{"compound": "C2H10Cl4N2Zn", "space_group": "P2_12_12_1", "method": "r2SCAN+rVV10", "minimum N–H interatomic distance [Å]": 1.03, "minimum H–C interatomic distance [Å]": 1.09, "minimum H–Cl interatomic distance [Å]": 2.13, "minimum Zn–Cl interatomic distance [Å]": 2.24}